GGA-PBEsol predicts that a (010) film of La$_{6}$Ag$_{5}$Al (approx. thickness: 8 Å, orientation: {110} (parent cubic basis), substitution: Zn for outermost Ag) (remark: doubtful) has a density of states within about 0.2 eV of the Fermi energy of 1.054 states/eV per atom.
r²SCAN predicts that CuAg3In4Te8 in Cm has a density ρ of 5.820 g cm⁻³, an average nearest-neighbor distance ⟨d$_{NN}$⟩ of 2.712 Å, an a-axis lattice constant of 12.80 Å, a unit cell dimension b of 9.170 Å, a unit-cell parameter c of 9.076 Å and a β (conventional cell) of 90.02 °.
r2SCAN50 predicts that nitrogen on the antimony site (NSb) in InSb-I (1-in-16 replacement) has a calculated largest spacing between adjacent energy levels near the Fermi level of 1.422 eV and a calculated E$_{LUMO}$ − E$_{HOMO}$ of 1.422 eV. Experimentally, undoped InSb (sphalerite, F-43m) has a band gap of 0.17 eV (300 K, direct).
r²SCAN predicts that Ba$_{8}$Sr$_{2}$Ca in P$\bar{1}$, triclinic has an a-axis lattice constant of 7.025 Å, a unit cell dimension b of 8.200 Å and a unit-cell parameter c of 12.16 Å.
HSE gives a (11-20) film of ScMoC$_{2}$ (≈8-Å-thick layer with the outermost Sc substituted by Lu, indices in the ordered crystal's lattice basis) a calculated electronic band gap of 0.00 eV.
HSE gives MgScCu$_{2}$Ga$_{2}$ in P$\bar{3}$m1, trigonal a calculated electronic band gap of 0.00 eV.
optB88-vdW gives neutral interstitial fluorine (F$_{i}$) in HfTe$_{2}$ in P$\bar{3}$m1, trigonal (biaxially strained by -2.4% in the (0001) plane, cell of 27 atoms) a density of states within about 0.4 eV of the Fermi energy of 0.272 states/eV per atom.
SevenNet-l3i5 (machine-learned potential) gives Zr$_{2}$Rh$_{2}$Ag in P4/mbm, tetragonal a single-crystal elastic constant C44 of 33.93 GPa, a Poisson's ratio (Voigt–Reuss–Hill average) of 0.391, a polycrystalline longitudinal sound velocity of 4.481 km s⁻¹, an isotropic aggregate V$_{S}$ of 1.899 km s⁻¹ and a Debye temperature from elastic wave velocities of 241.2 K.
BEEF-vdW predicts that the (110) MoRuAl surface in I4mm, tetragonal (10.4 Å thick film) (remark: doubtful: it includes the strain energy of another functional's geometry) has an E$_{surf}$ of 2.50 J/m^2.
HSE gives the (100) Pt$_{3}$Au$_{2}$Cu$_{4}$ surface in C2/m, monoclinic (8.0 Å thick film) a work function φ of 4.75 eV.
GGA-PBEsol gives RbO$_{8}$ in C2/m, monoclinic (remark: without LO-TO splitting) a maximum zone-center phonon frequency (no LO-TO splitting) of 1483 cm-1.
HSE predicts that the (010) Sr$_{2}$Ga$_{2}$Al surface in C2/m, monoclinic (6.9 Å thick film) (remark: doubtful: it includes the strain energy of another functional's geometry) has an E$_{surf}$ of 0.79 J/m^2.
r²SCAN gives In2AlAs2Sb in I-4m2 an average volume per atom of 28.5 Å³ per atom.
GGA-PBEsol predicts that HfZr$_{3}$Sb$_{2}$P$_{2}$ in P3m1, trigonal has a single-crystal elastic constant C33 of 209.3 GPa, a single-crystal elastic constant C44 of 122.3 GPa, a Poisson's ratio (Voigt–Reuss–Hill average) of 0.259, a polycrystalline longitudinal sound velocity of 5.393 km s⁻¹, an isotropic aggregate V$_{S}$ of 3.078 km s⁻¹ and a Debye temperature from elastic wave velocities of 372.3 K.
PET-MAD-S 1.6 (machine-learned potential) gives Ag substituting for Ir in MoIr3 in P63/mmc (1 in 18) a substitutional energy of 2.14 eV.
HSE gives Co6GaAl5 in Cmmm a density of states within about 0.4 eV of the Fermi energy of 0.269 states/eV per atom.
GGA-PBEsol predicts that vanadium on the hafnium site (14-fold site) in Hf$_{4}$NiGe$_{4}$ in C2/m, monoclinic (1-in-12 replacement) has a density of states within about 0.4 eV of the Fermi energy of 0.461 states/eV per atom.
rVV10 predicts that a neutral vacant antimony site (VSb) (site 1 of 3) in ordered InAs$_{0.25}$Sb$_{0.75}$ in Pm, monoclinic (32-atom supercell, referenced to the pure elements) (remark: doubtful: it includes the strain energy of another functional's geometry) has an E$_{f}$ of 1.52 eV.
GGA-PBEsol predicts that In substituting for Cd in DyNi4Cd in F-43m (1 in 4) (remark: not the ground state) has a substitutional energy of -0.51 eV.
r2SCAN+rVV10 gives the (110) NbPd$_{2}$ surface in I4/mmm, tetragonal (4.7 Å thick film) a density of states within about 0.2 eV of the Fermi energy of 0.860 states/eV per atom.
GGA-PBEsol predicts that the (100) Cr$_{3}$Rh$_{4}$ surface in I4/mmm, tetragonal (3.9 Å thick film) has a calculated electronic band gap of 0.00 eV.
r2SCAN+SOC predicts that the (001) IrInO$_{4}$ surface in P2$_{1}$/c, monoclinic (10.5 Å thick film) has a density of states within about 0.2 eV of the Fermi energy of 0.309 states/eV per atom.
BLYP gives nickel on the ruthenium site (NiRu) (site 4 of 6) in MoRu$_{5}$ in P$\bar{6}$m2, hexagonal (dopant: Ni, 10%) a density of states within about 0.4 eV of the Fermi energy of 0.984 states/eV per atom.
GGA-PBEsol gives a neutral vacant germanium site (VGe) in SrCoRuGe$_{2}$ in I$\bar{4}$m2, tetragonal (25-atom supercell, referenced to the pure elements) an E$_{f}$ of 3.05 eV.
PBEsol+U+SOC predicts that As substituting for O (2-fold site) in Ba5Cr5O14 in P-3m1 (1 in 14) (remark: not the ground state) has a total spin moment m$_{s}$ of the cell of 11 μ_B, a highest spin magnetic moment among all atomic sites of 2.885 μ_B and a maximum absolute m$_{orb}$ over all atomic sites of 0.048 μ_B.
rVV10 gives Cl substituting for Se (next to 1 Sn and 2 Zr) in ZrSnS2Se2 in C2/m (1 in 8) (remark: doubtful: it relaxed to a cell whose proportions differ from the given one's by over 8%) a density of states within about 0.4 eV of the Fermi energy of 0.193 states/eV per atom.
vdW-DF-cx predicts that the (100) D022 NbAl$_{3}$ surface in I4/mmm, tetragonal (3.8 Å thick film) has a work function φ of 3.86 eV.
PET-MAD-S 1.6 (machine-learned potential) gives a neutral vacant platinum site (VPt) (site 2 of 2) in Zr$_{2}$Pt$_{3}$Se$_{10}$ in P$\bar{3}$m1, trigonal (45-atom supercell, referenced to the pure elements) (remark: doubtful: it includes the strain energy of another functional's geometry) an E$_{f}$ of 3.77 eV.
GGA-PBEsol gives the (11$\bar{2}$0) KMnVF$_{6}$ surface in P312, trigonal (10.9 Å thick film) a highest spin magnetic moment among all atomic sites of 4.308 μ_B.
rev-vdW-DF2 predicts that the (110) surface of Hf5Te4 in I4/m (15.0 Å film) (remark: doubtful: it includes the strain energy of another functional's geometry) has an E$_{surf}$ of 0.69 J/m^2.
r2SCAN+D3(BJ)-ATM gives As substituting for O in HfGeO4 in I41/a (1 in 16) a calculated largest spacing between adjacent energy levels near the Fermi level of 1.660 eV and a calculated E$_{LUMO}$ − E$_{HOMO}$ of 0.478 eV.
HSE gives a neutral vacant tellurium site (VTe) (7-fold site) in SrTe$_{2}$ in Pnma, orthorhombic (supercell size: 24 atoms) (remark: doubtful: the cells may differ in a second way, such as a distortion that only some of them made, so their differences needn't come from the stated change) a calculated largest spacing between adjacent energy levels near the Fermi level of 1.265 eV and a calculated E$_{LUMO}$ − E$_{HOMO}$ of 1.265 eV.